Calculated properties

[PBE] trigonal Ag1 As2 Co1(11-20) [P-3m1], film thickness 5.7 Å: DOS within ~0.2 eV of E_F = 0.812 states/eV per atom
[PBE+rVV10L] RuNiGe2 [P21], (100) surface, 4.8 Å film: DOS within ~0.2 eV of E_F = 0.449 states/eV per atom